We ran r2SCAN-D4//ωB97X-D3(BJ) on gaseous SbFBr (name: bromofluoroantimony) (remark: not checked against measurements) and found that its vertical ionization energy is 8.40 eV, its adiabatic ionization energy is 8.35 eV and its vertical electron affinity is 1.36 eV. When a free pair of neutral technetium and rhodium atoms (lowest electronic state found, head-on collision, vs. center-of-mass energy) is calculated with scalar-relativistic LDA (remark: not checked against measurements), the distance of closest approach (at 1 eV) is 1.614 Å, the distance of closest approach (at 3 eV) is 1.569 Å, the distance of closest approach (at 10 eV) is 1.471 Å, the distance of closest approach (at 30 eV) is 1.323 Å, the distance of closest approach (at 100 eV) is 1.114 Å and the distance of closest approach (at 300 eV) is 0.906 Å.